{"compound": "Zn7S5SeTe", "space_group": "R3m", "system": "neutral Zn vacancy (site 2 of 7), 42-atom cell", "method": "r²SCAN", "mean outward relaxation of the nearest neighbours around the defect [angstrom]": -0.069, "largest displacement magnitude among host-lattice atoms [angstrom]": 0.343}
{"compound": "tistarite (Ti2O3)", "system": "H substituting for O (HO), 16.7% H", "method": "r²SCAN", "c-axis lattice parameter [angstrom]": 14.03, "average distance from the dopant site to its 4 nearest neighbors [angstrom]": 2.063, "per-atom volume change ΔV/V_0 [%]": 0.073}
{"compound": "Ta2MoPd", "space_group": "P4/mmm", "method": "PET-OMat-S (machine-learned potential)", "atomic volume [Å³/atom]": 17}
{"compound": "ordered InP0.8Sb0.2", "space_group": "Imm2", "system": "(1 0 0) surface plane, 8.5 Å film", "method": "r²SCAN", "E_surf [J m-2]": 0.6}
{"compound": "Zr3S2TeSe3", "space_group": "P1", "method": "r2SCAN+D3(BJ)", "density [g/cm3]": 5.030, "mean nearest-neighbor separation [angstrom]": 2.638, "unit-cell parameter a [angstrom]": 6.545, "cell parameter along the b axis [angstrom]": 6.547, "c-axis lattice parameter [angstrom]": 7.245, "Se–neighbour distance averaged over the 3 closest atoms [angstrom]": 2.694}
{"compound": "Cu2ZnSiSe2Te2", "space_group": "Fmm2", "system": "Ga substituting for Si (GaSi), 1 in 4", "method": "PBEsol", "calculated energy separation between the highest filled and lowest empty states [eV]": 0.000}
{"compound": "Cu4CrSe4", "space_group": "I-42m", "system": "In substituting for Cr (InCr), 1 in 4", "method": "PBEsol", "DOS within ~0.4 eV of E_F [states/eV per atom]": 0.397, "spin polarisation of the electronic states near the Fermi level [%]": 73.27, "total spin moment m_s of the cell [Bohr magnetons]": 5.04, "largest local spin magnetic moment μ_spin [Bohr magnetons]": 2.292}
{"compound": "MoReS3Se", "space_group": "Pmm2", "system": "Ga substituting for Re (GaRe) (next to 4 S and 2 Se), 1 in 4", "method": "MACE-MPA-0 (machine-learned potential)", "remark": "doubtful: it includes the strain energy of another functional's geometry", "substitution energy E_sub [eV]": 1.8}
{"compound": "Pd4BiAs3", "space_group": "Imm2", "system": "(0 1 0) surface plane, 6.0 Å film", "method": "PET-MAD-S 1.6 (machine-learned potential)", "E_surf [J m-2]": 1.0}
{"compound": "RhNi3", "system": "(100)-cut slab, about 8 Å thick ({0001} on the underlying hexagonal axes)", "method": "HSE06", "calculated E_g [eV]": 0.0}
{"compound": "wolframite-type ZnWO4", "system": "Si substituting for Zn (SiZn), 1 in 4", "method": "MS0", "calculated maximum gap around the Fermi energy [eV]": 2.689, "calculated energy separation between the highest filled and lowest empty states [eV]": 0.138}
{"compound": "LaZnAsN", "space_group": "P63mc", "system": "(11-20) surface, 4.0 Å film", "method": "HSE06", "DOS within ~0.2 eV of E_F [states/eV per atom]": 0.682}
{"compound": "SrCo2Ga2", "space_group": "I4/mmm", "system": "(1 0 0) surface plane, 8.3 Å film", "method": "LDA", "total magnetic moment per atom [Bohr magnetons per atom]": 0.3}
{"compound": "Na3POS3", "space_group": "Cmc2_1", "system": "Se substituting for S (SeS) (5-fold site), 8.33% Se", "method": "HSE06", "calculated maximum gap around the Fermi energy [eV]": 3.873, "calculated energy separation between the highest filled and lowest empty states [eV]": 3.873}
{"compound": "ordered Cd0.25Zn0.75S0.75Se0.25", "space_group": "Cm", "system": "(0 1 0) surface plane, 3.9 Å film", "method": "HSE06", "ionisation energy [eV]": 6.9}
{"compound": "inverse spinel NiMn2O4", "space_group": "Imma", "system": "neutral O-site vacancy (VO) (next to 3 Mn and 1 Ni), 28-atom cell", "method": "BLYP", "total spin moment m_s of the cell [Bohr magnetons]": 2, "largest local spin magnetic moment μ_spin [Bohr magnetons]": 4.193}